wurtzite AlN (P63mc), B on Al's site, charge +1, spin 1/2, about Cs symmetry by DD-PBE0 on HSE06 geometries → net spin on all the Al atoms 0.01 electrons, net spin on all the B atoms 0.00 electrons, net spin on all the N atoms 0.99 electrons
sapphire (Al₂O₃), Hᵢ-N_O associate, spin-1/2 center with charge -1 and roughly C1 symmetry by PBEsol on HSE06 geometries (remark: this charge is never the stable one) → net spin on all the Al atoms 0.03 electrons, net spin on all the H atoms 0.61 electrons, net spin on all the N atoms 0.00 electrons, net spin on all the O atoms 0.36 electrons